Computed values

At the GGA-PBEsol level, an O_i center in Ta2Si (space group I4/mcm) (remark: not checked against measurements) shows a formation energy relative to that of O's most stable site (extreme Ta-rich limit, where a native defect costs no energy) of 0.75 eV, a formation energy relative to that of O's most stable site (extreme Si-rich limit, where a native defect costs no energy) of 0.00 eV and a formation energy relative to that of O's most stable site (chemical potentials midway between their two extremes) of 0.00 eV. At the RPBE level, an O_i center in Mo3Al (space group Pm-3n) (remark: not checked against measurements) shows a formation energy relative to that of O's most stable site (extreme Mo-rich limit, where a native defect costs no energy) of 0.00 eV, a formation energy relative to that of O's most stable site (extreme Al-rich limit, where a native defect costs no energy) of 0.00 eV and a formation energy relative to that of O's most stable site (chemical potentials midway between their two extremes) of 0.00 eV. According to GGA-PBEsol, an O_i center in Al2Lu (space group Fd-3m) (remark: not checked against measurements) has a formation energy relative to that of O's most stable site (extreme Al-rich limit, where a native defect costs no energy) of 0.00 eV, a formation energy relative to that of O's most stable site (extreme Lu-rich limit, where a native defect costs no energy) of 0.00 eV and a formation energy relative to that of O's most stable site (chemical potentials midway between their two extremes) of 0.00 eV. According to RPBE, an O_i center in Al3Sc (space group Pm-3m) (remark: not checked against measurements) has a formation energy relative to that of O's most stable site (extreme Al-rich limit, where a native defect costs no energy) of 0.22 eV, a formation energy relative to that of O's most stable site (extreme Sc-rich limit, where a native defect costs no energy) of 0.00 eV and a formation energy relative to that of O's most stable site (chemical potentials midway between their two extremes) of 0.00 eV. According to GGA-PBEsol, off-center O on the Si site in ZrSi (space group Cmcm) (remark: not checked against measurements) has a formation energy relative to that of O's most stable site (extreme Zr-rich limit, where a native defect costs no energy) of 0.00 eV, a formation energy relative to that of O's most stable site (extreme Si-rich limit, where a native defect costs no energy) of 1.74 eV and a formation energy relative to that of O's most stable site (chemical potentials midway between their two extremes) of 0.00 eV. At the r²SCAN level, interstitial O in PtAl2 (space group Fm-3m) (remark: not checked against measurements) shows a formation energy relative to that of O's most stable site (extreme Pt-rich limit, where a native defect costs no energy) of 0.00 eV, a formation energy relative to that of O's most stable site (extreme Al-rich limit, where a native defect costs no energy) of 1.44 eV and a formation energy relative to that of O's most stable site (chemical potentials midway between their two extremes) of 0.70 eV. At the RPBE level, an O_i center in Al3Zr (space group I4/mmm) (D0_23 structure) (remark: not checked against measurements) shows a formation energy relative to that of O's most stable site (extreme Al-rich limit, where a native defect costs no energy) of 0.76 eV, a formation energy relative to that of O's most stable site (extreme Zr-rich limit, where a native defect costs no energy) of 0.00 eV and a formation energy relative to that of O's most stable site (chemical potentials midway between their two extremes) of 0.00 eV. According to r²SCAN, off-center O on the Rh site in RhSi (space group P2_13) (remark: not checked against measurements) has a formation energy relative to that of O's most stable site (extreme Rh-rich limit, where a native defect costs no energy) of 1.65 eV, a formation energy relative to that of O's most stable site (extreme Si-rich limit, where a native defect costs no energy) of 0.00 eV and a formation energy relative to that of O's most stable site (chemical potentials midway between their two extremes) of 0.00 eV.